DFT results

compound & system & functional & remark & electric quadrupole coupling constant C_Q of the O-17 nucleus [MHz] \\
\hline
InGaZnO$_{4}$ in the amorphous phase & O atom (bonded to 2 In and 1 Ga; 2.82 Å from the defect) at an O vacancy holding two H (charge +2; as one H on metal and a hydroxyl; the missing O was bonded to 3 In and 1 Zn; nearest metals In at 1.8 Å, Zn at 2.0 Å, In at 2.4 Å, In at 2.6 Å and Ga at 3.5 Å) & LAK on r2SCAN geometries & such values missed their lab check; a learned potential made the glass; includes a lasting rearrangement of the glass & 3.63 \\